* Ti₃VB₄ (space group Pm): GGA-PBE average volume per atom 10.2 Å³/atom
* rock-salt SrS (space group Fm3̄m): PBE+D3 theoretical smallest direct gap 3.336 eV; vs measured: smallest direct gap = 4.83 eV (NaCl structure, 2 K, at X)
* TaAlB4 (space group Pmmm): GGA-PBE formation energy -0.30 eV/atom
* BiSbS3 (space group Cm): PBE+D3(BJ) crystallographic density Dx 5.856 g/cc, nearest-neighbor distance averaged over all atoms 2.570 angstrom, unit-cell parameter a 14.24 angstrom, b 3.848 angstrom, lattice parameter c 8.860 angstrom, ∠(a, c) of the conventional cell 94.12 deg
* Pb2HfTiO6 (space group P4mm), -0.5% uniaxial strain along [001]: MACE-MPA-0+D3(BJ) (machine-learned potential) strain energy 0.106 meV per atom, stress along the uniaxial loading direction (positive for tension) -0.524 GPa
* CuIn₄GaS₈ (space group F4̄3m), (111)-plane biaxial strain: +2%: r²SCAN DOS within ~0.4 eV of EF 0.070 states/eV per atom
* Sr₂HfRuO₆ (space group I4/m): r²SCAN DOS within ~0.2 eV of EF 0.283 states/eV per atom, near-EF spin polarization -100 %, largest on-site spin moment 1.453 μ_B
* Pb₄SnSe₅ (space group I4/mmm), (001)-plane biaxial strain: +2%: GFN1-xTB (tight binding) strain energy 17.03 meV per atom, mean in-plane stress σ∥ (positive = tensile) 5.234 GPa